Calculated properties

compound; system; method; remark; result
the gas-phase oxidative addition Ir(C2H4)Cp + HI → IrH(C2H4)CpI; -; ωB97X-D3(BJ); -; Hirshfeld partial charge on Ir in the reaction product 0.16 e
trifluoroacetylacetone (enol) adsorbed on Si(100)-(2×1), with one OH and one H on each dimer, and every OH on the same side of the row; coverage 0.85 per nm², intact; RPBE-D3//r2SCAN+rVV10; "not checked against measurements; at best metastable, as a reacted form is lower in r2SCAN+rVV10"; adsorption energy (negative if bound) -0.55 eV
[RuF₄(OH)(H₂O)]- (solvent: water); octahedral, triplet; B3LYP-D4/C-PCM with 12 explicit outer waters; -; "average Ru–F bond length 1.940 Å; Ru–O(H) bond length (avg.) 1.926 Å; ⟨r(Ru–OH2)⟩ 2.066 Å; number of solute–H···OH₂ hydrogen bonds to the outer waters 3; total number of HBs accepted from the outer solvating waters 7"
non-crystalline SiCN hydrogenated to 39 at.% H (cell formula Si₃₆N₂₂C₂₈H₅₄); reaction Si-H + HF → Si-F + H2 of one molecule with one Si-H bond, at one 1.5 Å bond picked for a low transition state, with the attacked Si bonded to 1 H, 2 N and 1 C, and the leaving H to 1 Si; transition-state theory on r2SCAN+rVV10; "not checked against measurements; the glass is a bond-switching model; the highest of 2 saddles; no tunnelling or back reaction"; common logarithm of the preexponential factor A in s⁻¹ (T = 900 °C, zero-point contribution included) 14.4
trimethylchlorosilane (TMCS) adsorbed on clean Co(0001); coverage 1.19 per nm², reacted: split into SiC2H6 (on Co), CH3 (on Co) and Cl (on Co), 1 Si-C and 1 Si-Cl bonds opened; r2SCAN+rVV10; "this method missed its lab check; other products may be lower"; energy of reactive adsorption from the gas phase, negative for exothermic adsorption -1.54 eV
amorphous phase of In-Ga-Zn-O with 10:1:1 cation stoichiometry; O atom (bonded to 4 In at 2.09 to 2.29 Å), defect-free, quenched sample 4; HSE06 on r2SCAN geometries; "such values missed their lab check; a learned potential made the glass"; nuclear quadrupole coupling constant C_Q of ¹⁷O 2.33 MHz
a-InGaZnO₄ (low density, 5.53 g/cc); "O atom (bonded to 2 In, 1 Ga and 1 Zn; 3.46 Å from the defect) at an O vacancy holding two H (charge +2; as one H on metal and a hydroxyl; the missing O was bonded to 3 In and 1 Ga; nearest metals Ga at 1.9 Å, In at 2.3 Å, In at 2.4 Å, In at 2.6 Å and In at 3.5 Å)"; LAK on r2SCAN geometries; "such values missed their lab check; a learned potential made the glass; includes a lasting rearrangement of the glass"; nuclear quadrupole coupling constant C_Q of ¹⁷O 1.83 MHz
structurally rearranged NH₂- and NH-functionalized amorphous Si₃N₄ with fluorine in place of 3.4 NH₂ groups per square nanometer; reaction NH2(surface) + 1/2 F2(g) → F(surface) + 1/2 N2(g) + H2(g), 1.16 nm² cell; r2SCAN+rVV10; "not checked against measurements; its edge-sharing tetrahedra may be unusually reactive; one patch of a glass that a learned potential made"; coverage-averaged reaction energy, 0 → this coverage -2.71 eV
initially bare bixbyite Y2O3(111), after adsorbing 0.5 HF per nm²; 1.94 nm² cell; r2SCAN+rVV10; from a provisional projection; "back-bond strength as mean ICOHP before modification, Y–O bonds that stay intact at surface Y bonding to 1 added F -4.04 eV; bond-averaged ICOHP for intact back bonds from surface Y with 1 added F to neighboring O, after modification -3.68 eV"
freestanding (100)-oriented ZrO₂ thin film 6 cation layers thick, cut from the ferroelectric orthorhombic Pca2_1 phase; polar axis c, 1×2 cell, bare, doped with 2 Gd for Zr and 1 O vacancy per 51 Å² cell, dopants in the middle layers; r2SCAN+rVV10; "not checked against measurements; the doped film is only metastable; the k-mesh can miss a band edge; 4f levels left out"; "depth of the valence band maximum below the higher of the two surface vacuum levels 7.58 eV; ionization potential (IP) at the face with the lower vacuum level 7.24 eV; electron affinity of the surface with the higher vacuum level 3.88 eV; electron affinity χ at the face with the lower vacuum level 3.54 eV; theoretical band gap E_g (counting any surface states) 3.70 eV"
anion fragmentation (Si(CF₃)₂⁻ → Si(CF₃) + CF₃⁻, gas phase); -; ωB97M-V//ωB97X-D3(BJ); not checked against measurements; dissociation energy at 0 K 3.52 eV
Ge(100)-(2×1):H with one H per dimer atom; etch step (*Ge)2(*GeH)GeH + HCl(g) → (*Ge)2GeHCl + *GeH2 (HCl breaking the Ge-Ge dimer bond), 1.28 nm² cell; HSE06-D3(BJ)//r2SCAN+rVV10; "r2SCAN+rVV10 missed its lab check on barriers; a lower path may exist"; "activation energy E_a with respect to the adsorbed reactant state 1.49 eV; transition-state energy relative to the separated reactants 1.29 eV; E_a (reverse) 1.88 eV; overall reaction barrier, taken as the greatest climb from any state to one after it 1.49 eV"